## tr6-CaSi₂, Na(Ca) defect, on 1 of 8 sublattice sites
optB88-vdW results
DOS near E_F (about ±0.4 eV): 0.140 states/eV per atom